First-principles data

| crystal | system | method | shortest N(adsorbate)-Hf(surface) bond length [Å] | shortest donor-H-to-acceptor distance in N-H···O hydrogen bonds from the adsorbate [Å] | largest adsorption-induced change in N-H bond length [Å] | largest change in N-N bond length on adsorption [Å] | largest adsorption-induced change in C-N bond length [Å] |
|---|---|---|---|---|---|---|---|
| benzotriazole adsorbed on hydroxylated monoclinic HfO2(-111), with 2.3 terminal OH and 2.3 bridging OH per nm² | coverage 0.76 × 10¹⁴ cm⁻², molecular state | r²SCAN+rVV10 | 2.42 | 1.49 | 0.078 | -0.024 | -0.013 |